## CsKLiSb [R3m, No. 160]
DFT-PBEsol results
remark: doubtful: the gap is so narrow that the bands may be inverted
hole conductivity effective mass (directional harmonic mean): 0.770 m0

## SrFe₂O₆ [P-31m, No. 162]
mBJ results
remark: not the ground state; doubtful
hole conductivity effective mass (directional harmonic mean): 1.806 m0

## Al₄PAsSb₂ [P-4m2, No. 115]
DFT-r2SCAN results
hole conductivity effective mass (directional harmonic mean): 0.243 m0

## Sn₂Pb₃S₃Se₂ [R-3m, No. 166]
DFT-HSE06 results
remark: doubtful
hole conductivity effective mass (directional harmonic mean): 0.094 m0

## CdSnO3 [R3c]
DFT (LDA) results
hole conductivity effective mass (directional harmonic mean): 2.299 m0

## LiIrO2 [R-3m]
r²SCAN+D3(BJ) results
hole conductivity effective mass (directional harmonic mean): 2.348 m0

## BaTiWO₆ [P312, No. 149]
DFT-PBEsol results
hole conductivity effective mass (directional harmonic mean): 1.048 m0
G_VRH: 36.30 GPa
aggregate Young's modulus Y (VRH): 96.78 GPa
elastic stiffness constant C11: 210.3 GPa
elastic stiffness constant C12: 112.4 GPa

## Rb₄AuHCl₂ [P2/m, No. 10]
r²SCAN+D3(BJ)-ATM results
remark: doubtful
hole conductivity effective mass (directional harmonic mean): 3.920 m0

## Ga₄TeSe₂S [Pm, No. 6]
DFT (LDA) results
hole conductivity effective mass (directional harmonic mean): 0.244 m0

## TiIrZnAl [F-43m, No. 216]
TASK results
hole conductivity effective mass (directional harmonic mean): 0.604 m0

## NaBeP [P4/nmm, No. 129]
DFT (LDA) results
hole conductivity effective mass (directional harmonic mean): 0.355 m0
G_VRH: 40.84 GPa
aggregate Young's modulus Y (VRH): 99.54 GPa
elastic stiffness constant C11: 147.0 GPa
elastic stiffness constant C12: 24.57 GPa

## gallium orthovanadate (GaVO₄) [P2/c, No. 13]
PBEsol+U results
remark: doubtful
hole conductivity effective mass (directional harmonic mean): 1.120 m0